Calculated properties

clean Ru(0001), reaction HfCp(NMe2)3 → C11H22HfN3* + H* (by C-H scission; HfCp(NMe2)3 = (cyclopentadienyl)tris(dimethylamido)hafnium) at a full inhibitor layer of pivalic acid (bound by tBuCOOH → C5H9O2* + ½ H2; 3.8 per nm²), simulation cell cross-section 1.57 nm² by r2SCAN+rVV10 => d(C–H) of the reacting pair at the TS 1.84 angstrom, d(H–Ru) of the reacting pair at the TS 1.75 angstrom, d(C–Ru) of the reacting pair at the TS 3.36 angstrom